{"formula": "monoclinic Hf₃C₂O", "sg": "C2/m, no. 12", "xc": "r²SCAN+rVV10", "remark": "with spin-orbit coupling", "decomposition energy ΔEd (compound minus competing phases) [meV/atom]": 41}
{"formula": "α-silver gallium oxide", "xc": "r²SCAN", "modulus of rigidity (G) [GPa]": 49, "E-modulus [GPa]": 133}